crystal; symmetry; case; method; remark; work function [eV]
Al5 W1(10-12) slab; P6₃22, #182; outer planes as cut: Al2/AlW/Al2/Al2 at depths of 0.0/0.5/1.0/1.5 Å; RPBE//rev-vdW-DF2; not checked against measurements; 4.30
Rh2 Si1(101) slab; Pnma, #62; outer planes as cut: Si/Si/Rh/Rh at depths of 0.0/1.0/1.3/1.5 Å, axes: 5.5 × 3.9 × 7.4 Å; r²SCAN+rVV10//rev-vdW-DF2; not checked against measurements; 4.83